Calculated properties

Q: What does r2SCAN+rVV10 give for BiCo2F9 in P321, #150 (remark: not the ground state)?
A: The largest local magnetic moment (spin contribution) is 3.194 μB.

Q: What does PET-MAD-S 1.6 (machine-learned potential) give for neutral V_Ca (site 1 of 3) in ordered Sr0.25Ca0.75Mg in P4/mmm, #123 (32-atom cell, chemical potentials of the pure elements)?
A: The formation energy is 1.54 eV.

Q: What does GGA-PBEsol give for Te_Nb in monoclinic gadolinium niobate (1 out of 4) (remark: doubtful)?
A: The total magnetic moment per cell is 29 μB.

Q: What does r²SCAN give for SrLaRu2Si2 in P4mm, #99?
A: The DOS within ~0.4 eV of EF is 0.585 states/eV per atom.

Q: What does HSE give for Ag2GeSSe2(100) in Cmc2_1, #36 (d_slab = 12.1 Å)?
A: The valence band maximum below the vacuum level is 5.98 eV.

Task: estimate the r2SCAN+SOC result for Y2PdGe(110) in Amm2, #38 (d_slab = 11.5 Å).
Answer: DOS within ~0.2 eV of EF 0.514 states/eV per atom

Task: estimate the GGA-PBEsol result for neutral v_V in perovskite ScVO3 (supercell of 40 atoms).
Answer: calculated occupied-unoccupied gap 0.000 eV

Q: What does PET-OMAD-S (machine-learned potential) give for a neutral Se-on-S antisite (site 5 of 5) in Pb5SnS5Se in Pm (24-atom cell, from the pure elements)?
A: The formation energy is 0.06 eV.

Q: What does BEEF-vdW give for B_C in Nb4AlSnC2 in P-6m2, #187 (1 out of 8)?
A: The DOS within ~0.4 eV of EF is 0.474 states/eV per atom.

Task: estimate the HSE result for the (110) surface of Ba4CaZn in P4/mmm (8.7 Å film) (remark: doubtful: it includes the strain energy of another functional's geometry).
Answer: surface formation energy 0.32 J/m2

Task: estimate the HSE result for Mg3La3Ir2Au in P-62m, #189.
Answer: calculated Eg 0.00 eV

Q: What does HSE give for the (11-20) surface of CsMoTeO6 in P312 (10.7 Å film)?
A: The calculated Eg (direct) is 3.821 eV.